First-principles data

With GGA-PBEsol, we obtain for the (010) surface of HgZn4S4Se in Imm2 (7.8 Å film) an ionization potential of 5.64 eV.
With MS1, we obtain for a neutral tin-on-platinum antisite in Ta<sub>6</sub>PtSn in Pm-3, #200 (supercell of 32 atoms) a density of states within about 0.4 eV of the Fermi level of 0.993 states/eV per atom.
When bulk InAs (F-43m) is measured, the band gap is 0.36 eV (300 K). With HSEsol, we obtain for a (001) slab of InAs in P4<sub>2</sub>/mnm, #136 (thickness t = 6.5 Å) a computed band gap of 0.73 eV.
Calculations on the (010) surface of Pt5NiGe3 in Amm2 (5.8 Å film) with r²SCAN yield a density of states within about 0.2 eV of the Fermi level of 0.502 states/eV per atom.